Task: estimate the r²SCAN+D3(BJ)+SOC result for BaHgSe2 in Amm2 (under uniaxial strain of +1% in the [100] direction).
Answer: E_strained − E_unstrained 0.502 meV/atom and uniaxial normal stress (compression negative) 0.518 GPa

Task: estimate the LDA result for Tl2SeBr6 in I4/m.
Answer: isotropic shear modulus μ (Hill approximation) 6.86 GPa, VRH Young's modulus 18.99 GPa, C11 46.45 GPa, C12 12.19 GPa, C13 21.99 GPa and C33 38.75 GPa